Simulation summary

| compound | space group | system | measured | method | remark | result |
|---|---|---|---|---|---|---|
| TlCl | Cmcm, orthorhombic | - | - | the Wannier-Mott model (on r2SCAN's masses and permittivity) | - | Wannier exciton Bohr radius a<sub>X</sub> 13.2 Å; exciton binding energy E<sub>b</sub> (Wannier–Mott model) 0.115 eV |
| Sc<sub>2</sub>PtAu | Fm-3m, cubic | - | - | r²SCAN | - | theoretical energy band gap 0.00 eV |
| BaLuPd2P2 | P63/mmc | - | - | r2SCAN, from the optical spectrum | - | Drude plasma frequency 3.85 eV |
| CaZnI | P-3m1, trigonal | - | - | r2SCAN+rVV10 | - | lowest plasma energy ħω_p over all polarisations 0.26 eV; solar-weighted absorptance of a planar surface 53 %; plasmonic quality factor −ε<sub>1</sub>/ε<sub>2</sub> at 633 nm 0.00; reflectance (633 nm) 49 % |
| CaZrN<sub>2</sub> | I4<sub>1</sub>/amd, tetragonal | - | - | r²SCAN | without LO-TO splitting | highest Γ-point phonon frequency 543 cm-1 |
| Hf<sub>4</sub>PdH<sub>2</sub> | I4/mmm, tetragonal | - | - | GGA-PBEsol | - | magnetic moment 0.00 Bohr magnetons per atom |
| NaAgSn<sub>2</sub>Te<sub>3</sub> | R3m, rhombohedral | - | - | HSE | - | theoretical lowest direct bandgap 0.92 eV |
| In<sub>2</sub>ICl | R-3m, rhombohedral | - | - | DD-RSH-CAM with spin-orbit coupling | - | theoretical DD-RSH-CAM direct–fundamental gap difference E<sub>g</sub>,dir − E<sub>g</sub> 0.19 eV |
| RbZnSb | P6<sub>3</sub>/mmc, hexagonal | - | - | HSE | - | theoretical lowest direct bandgap 1.12 eV; theoretical density 4.42 g/cm³; decomposition energy ΔE<sub>d</sub> (compound minus competing phases) -92 meV atom⁻¹ |
| β-Si<sub>3</sub>N<sub>4</sub> | - | - | Si3N4 (amorphous): electron mass = 0.5 m_e (film, approximate value) | r²SCAN | - | conduction-band density of states effective mass 0.77 m0; electron effective mass in the lightest direction 0.22 m0; maximum directional electron effective mass 1.48 m0; energy of the next band above the CBM at the same k-point, relative to the CBM 0.25 eV; density of states effective mass of holes m<sub>dh</sub> 1.76 m0; smallest principal effective mass of holes 0.91 m0 |
| Na<sub>2</sub>Li<sub>2</sub>Cu<sub>2</sub>Se<sub>3</sub> | I4mm, tetragonal | - | - | HSE | - | theoretical energy band gap 1.90 eV |
| LuNbO<sub>4</sub> | I4<sub>1</sub>/amd, tetragonal | - | - | HSE06, of the electrons alone, at long wavelengths | - | optical birefringence 0.125; n 1.909 |
| RbZrSF3 | Pmma | - | - | r2SCAN+rVV10 | - | theoretical density 3.50 g/cm³; atomization energy per atom 5.25 eV/atom |
| AlPN2 | Cc | temperature: 300, bands: hse06, carriers: holes, doping: 19 | - | strained cells' stresses (r2SCAN) | - | longitudinal elastic modulus (AMSET input) 257 GPa |
| NbSBr<sub>3</sub> | C2, monoclinic | - | - | r2SCAN+rVV10, at 0 K, by one route | - | P<sub>s</sub> 48.1 μC/cm² |
| Zr2RuPd | Fm-3m | - | - | phonons alone in PBEsol, at 300 K | - | electron mean free path λ (300 K) 3.1 nm |
| BiInS<sub>2</sub>Cl<sub>2</sub> | P2<sub>1</sub>/m, monoclinic | - | - | r²SCAN | - | energy separation between the highest and second-highest valence bands at the VBM k-point 0.28 eV; minimum energy separation to the next conduction band for states near the CBM 0.42 eV; smallest energy separation to the next band among states near the valence band maximum 0.05 eV; limited m*<sub>DOS</sub> for electrons (r2SCAN) 0.43 m0 |
| Pa<sub>4</sub>N<sub>6</sub>S | R-3m, rhombohedral | - | - | r²SCAN | - | static relative permittivity 34.0 |
| PbI<sub>2</sub> | Pnma, orthorhombic | - | PbI2 (2H, P-3m1): electronic permittivity = 5.9 (along c) | r²SCAN | - | ion-clamped dielectric constant 6.85 |
| Na<sub>2</sub>Hg<sub>3</sub>PbBi<sub>4</sub> | P4/mmm, tetragonal | - | - | r²SCAN | - | solar-weighted absorptance of a planar surface 31 %; plasmonic quality factor −ε<sub>1</sub>/ε<sub>2</sub> at 633 nm 0.50; reflectance (633 nm) 64 %; luminous transmittance in daylight (10 nm film) 21 %; polarization contrast in reflectance at 633 nm 20 points; intermediate-to-maximum principal plasma frequency ratio 1 |
| HoCuAl<sub>2</sub> | R-3m, rhombohedral | - | - | r²SCAN | - | electrical resistivity at 300 K 36.8 micro-ohm cm |
| Y<sub>2</sub>CTe | R-3m, rhombohedral | - | - | r²SCAN | - | theoretical energy band gap 0.00 eV |
| Tl<sub>2</sub>(OH)Br | P2<sub>1</sub>/m, monoclinic | - | - | r2SCAN+rVV10 | - | magnetic moment 0.00 Bohr magnetons per atom |
| Y<sub>4</sub>AsSe<sub>3</sub> | I4/mmm, tetragonal | - | - | r²SCAN | - | formation energy per atom -2.00 eV/atom |